MgPbS2 (space group R3m) by HSE06 => calculated band gap 1.99 eV